Calculated properties

We ran r²SCAN on neutral Y on the Zr site (YZr) in a sheet of ZrYCl2 (supercell of 36 atoms) (remark: doubtful) and found that its electron work function is 4.9 eV.
We ran GGA-PBE on the (100) facet of Bi4AuSn4Cu (No. 5) (13.2 Å slab) and found that its electron work function is 4.1 eV.
When a (001) film of ZrSb (about 8 Å thick) is calculated with GGA-PBE, the electron work function is 3.9 eV.
We ran GGA-PBEsol on a free-standing 2D crystal of SnTiS2Se2 and found that its electron work function is 5.9 eV.